According to N12, LuY2Fe6Co3 (space group No. 166) has a magnetic moment per atom of 1.3 μB/atom.

At the hybrid DFT (HSE06) level, EuAu2Ge2 (space group I4/mmm) shows a magnetic moment per atom of 1.4 μB/atom.